Simulation summary

rev-vdW-DF2 predicts that a SiH3OCH(CH3)2 surface species on C54-TiSi2(131) with Si and Ti in the outermost layer (axis lengths a < b < c) (remark: some starts fell apart, so it may be short-lived) has a ΔZPE_ads of -0.02 eV, a net Bader charge of the adsorbate of -0.64 e, a work function change upon adsorption at one adsorbate per 1.11 nm² of -0.44 eV and a maximum harmonic vibrational wavenumber of the adsorbate of 3021 cm⁻¹. r2SCAN+rVV10 gives an isolated N atom on a single MoTe2 layer (remark: this method missed its lab check on barriers; the adatom is metastable, as it's lower once it enters or rearranges the surface; it may sink or react before it hops; a lower route may have been missed; the saddle lies beneath the surface) an Ed (hopping, easiest direction) of 1.716 eV. TASK on r2SCAN geometries gives Si-doped InAlP2 (P-4m2, 6.25% of Al sites substituted, 6.8×10²⁰ cm⁻³) (ordered alloy supercell, periodic charge-neutral doping, pristine r2SCAN lattice constants, SOC not included) (remark: the same calculation in HSE06 missed its lab check) a m_opt,∥c (undoped host, RBA, matched electron concentration) of 0.373 m₀ and an optical effective mass perpendicular to the c axis (undoped host, rigid bands, same electron concentration) of 0.539 m₀. BEEF-vdW on rev-vdW-DF2 geometries gives an ordered monolayer of the phosphonic acid C6H2F5O3P (R-PO(OH)2 → RPO3H* + ½ H2, R = pentafluorophenyl) on unmodified iridium (111) (Γ = 2.62 molecules nm⁻², 1/cell) (remark: not checked against measurements; a thicker slab probably binds a little more strongly) a monolayer formation energy per molecule from the uncoated substrate and the vapor (negative values favorable) of -0.99 eV. r2SCAN gives the Pb_{Zn} defect in zinc-blende ZnS (space group F-43m, no. 216) (total spin moment of 1 μB in the +1 charge state and 0 μB in the 0 charge state) a ΔQ (+1/0) of 1.67 amu^½ Å and a largest shift in atomic position between the relaxed +1 and 0 charge states of 0.11 angstrom. HSE06 predicts that a Sc_{Hf}-Ta_{Hf} pair in monoclinic hafnium(IV) oxide (charge -1, spin 1/2, about C1 symmetry, nucleus: Ta with 7 O at 2.01 to 2.24 Å, part of the defect and with the most spin) (remark: transition-metal guests' couplings missed their lab check; much of the isotropic part may be the PAW potential's error; the PAW potential made test molecules' isotropic parts too large; the orbital term is left out, and may be large; the isotropic part lacks core polarization; in a test radical the isotropic part was over 25% off the all-electron value) has a smallest-magnitude principal value of the ¹⁸¹Ta hyperfine coupling tensor of -332 MHz, an A(¹⁸¹Ta) principal component (intermediate in magnitude) of -449 MHz and a tantalum-181 principal hyperfine parameter of greatest magnitude of -603 MHz. optB88-vdW//rev-vdW-DF2 gives the reaction Al(EtCp)Cl2* → Al(EtCp)Cl* + Cl* on Al/Ru-terminated RuAl(110) (remark: the same calculation in rev-vdW-DF2 missed its lab check; an adsorbate's ring lies on the surface, and has nearly left its metal) an intrinsic activation energy of the surface step, from the adsorbed reactant of 0.43 eV. LAK on r2SCAN geometries predicts that a Zn atom (bonded to 5 O at 1.98 to 2.21 Å) in amorphous In-Zn-O with In:Zn = 2:1 (sample 3, generated by quenching, no defect introduced) (remark: such values missed their lab check; a learned potential made the glass) has an electric quadrupole interaction constant C_Q(⁶⁷Zn) of -12.3 MHz.